At the transition-state theory on optB88-vdW//r2SCAN+rVV10 level, the reaction O-H* + MoO2Br2 → O-MoO2Br* + HBr on amorphous SiO2 with 4.1 OH per 100 Å² of surface (1.45 nm² supercell, gas pressure 10 Pa) (remark: r2SCAN+rVV10 missed its lab check on sticking probabilities; one patch of a glass that a learned potential made; the slab has a lower form) shows an activation energy for reaction out of the adsorbed state from the Arrhenius equation at 250 °C of 0.95 eV, a common logarithm of the forward reaction rate coefficient (per second, from the adsorbed state) at 250 °C of 3.4, a log10 of the reverse rate constant in s⁻¹ at 250 °C of 9.2 and a log10 of the reactive sticking coefficient at 250 °C of -5.2. According to rev-vdW-DF2, the dissociation of adsorbed N2H4 into adsorbed NH2NH and H on Ni(111) (remark: this method missed its lab check) has an activation energy from the adsorbed reactant of 0.92 eV and a transition-state energy referenced to the vapor-phase reactant of -0.37 eV. At the harmonic transition-state theory on RPBE//rev-vdW-DF2 level, the formation of iPr-amd* and SiH3* from SiH3N(C(CH3)(NCH(CH3)2))(CH(CH3)2)* on the (0001) surface of cobalt (iPr-amd: N,N'-diisopropylacetamidinate) (remark: the path may rise further; it probably has a faster way to split; only an estimate, as no saddle converged; further bonds break past the saddle) shows a log10(k_rev/s⁻¹) at 300 °C, per site at unit coverages of -2.7 and a log10 of the reactive uptake coefficient per gas-surface collision at T = 300 °C of -20.4. According to PBE0-D3(BJ)//ωB97X-D3(BJ), dissociative attachment (e + P(SiH3) → SiH3⁻ + P, gas phase) (remark: not checked against measurements) has a thermochemical threshold at 0 K of 1.38 eV. At the RPBE//rev-vdW-DF2 level, CH3CH(CH2)NCHCNC(CH2)CH2 on Ni-terminated δ-Ni2Si(100), indexed with b < a < c (remark: the same calculation in rev-vdW-DF2 missed its lab check) shows a ΔE_form with CH4, NH3 and H2 gases as the energy reference of 11.90 eV. According to ωB97M-V/C-PCM//B3LYP-D4, the aqueous oxidation of the Ge-Ge bond of GeH3-GeH3 (a cluster model of germanium) by peracetic acid (3 extra explicit waters, c(etchant) = 1 mol/L, oxidation in one step) (remark: this method missed its lab check; the change with temperature is unreliable; B3LYP-D4 and ωB97M-V disagree, so the saddle may be misplaced; probably too high, as this functional overestimates saddles with a long O-O bond; ωB97M-V's barriers for Ge and SiGe are far above those from measured etch rates) has a log10 k (Eyring, per bond, k in s⁻¹, 80 °C, 1 M etchant) of -12.5. At the PBE0-D3(BJ)/SMD//B3LYP-D4 level, the wet-etch reaction in which aqueous HF2⁻ breaks the Ge-Ge bond of germanium modeled as a GeHF2-GeH3 cluster (3 additional explicit water molecules, 1 M etchant, associative mechanism) (remark: this method missed its lab check) shows a Gibbs energy change ΔG for forming the prereaction complex from the separated reactants at 25 °C of 29.2 kJ mol⁻¹, a free energy of intermediate 1 (adduct) at 25 °C with respect to the separated reactants of 16.7 kJ mol⁻¹, a Gibbs free energy change from the separated reactants to the second intermediate, an adduct, at 25 °C of 64.5 kJ mol⁻¹, a Gibbs energy of the third transition state relative to the separated reactants (Ge-Ge breaks, 25 °C) of 137.9 kJ/mol, a Gibbs free energy of intermediate 3 (bond cleaved, new group on the central atom) relative to the separated reactants at 25 °C of 111.5 kJ mol⁻¹ and a Gibbs free energy of the fourth transition state (2 H transfers) relative to the separated reactants at 25 °C of 116.7 kJ mol⁻¹. At the ωB97X-D3(BJ) level, the reactant complex of the gas-phase reaction HF + Si(NH2)3 → H + SiF(NH2)3 (doublet; second reactant: a molecular model of a K centre, which is a threefold Si with an unpaired electron; surface modeled: silicon nitride) shows a distance between the H and F atoms whose bond is broken in the reaction of 0.98 Å, a Mayer bond order of the H–F bond broken in the reaction of 0.84, a d(Si–F) for the bond formed by the reaction of 3.51 Å and a bond order (Mayer) of the Si–F bond formed on going from reactants to products of 0.00.